Calculated properties

[r²SCAN+rVV10 with HSE06 band edges] HgCdTe2(100) [P-4m2] [zincblende (110)] grown on Sr3SiO5(101) [P4/ncc]: ΔEv (HgCdTe2 relative to Sr3SiO5) = 1.95 eV, ΔEc (HgCdTe2 relative to Sr3SiO5) = -3.23 eV